Computed values

| Formula | System | Method | Remark | Quadrupole coupling C_Q of ¹⁷O [MHz] |
|---|---|---|---|---|
| amorphous InGaZnO4 with a low mass density of 4.75 g cm⁻³ | O atom (bonded to 1 In and 2 Ga; 2.73 Å from the defect) at an O vacancy (charge +2; the missing O was bonded to 3 In and 1 Ga; nearest metals In at 2.0 Å, Ga at 2.2 Å, In at 2.4 Å, In at 2.8 Å and Zn at 3.5 Å) | HSE06 on r2SCAN geometries | such values missed their lab check; a learned potential made the glass | 4.26 |